Within r2SCAN, the (21-30) surface of CsMo3As3 [P63/m] (remark: perhaps lowered by a distortion) is found to have a γ_surf of 0.04 J m⁻².
Within r2SCAN, a (001) slab of ordered Sr0.5Ca0.5O2 [No. 123] is found to have a γ_surf of 0.27 J m⁻².
A (131) slab of ordered K0.5Na1.5Al2Te3 [No. 12] was studied in r2SCAN, where its γ_surf equals 0.31 J m⁻².
Within r²SCAN+rVV10, the (010) surface of In2SiS3 [P-1] is found to have a γ_surf of 0.19 J m⁻².
Within r2SCAN, a (001) slab of Ag2Te2O7 [No. 74] is found to have a γ_surf of 0.82 J m⁻².
A (211) slab of Ac3GeN [No. 221] was studied in r2SCAN (remark: perhaps lowered by a distortion), where its γ_surf equals 0.56 J m⁻².
Within r2SCAN, the (001) surface of Rh2InGa [P4/mmm] is found to have a γ_surf of 1.46 J m⁻².
The (110) surface of Li3Zn4NbSe4S4 [P-4] was studied in r2SCAN (remark: may be polar), where its γ_surf equals 0.50 J m⁻².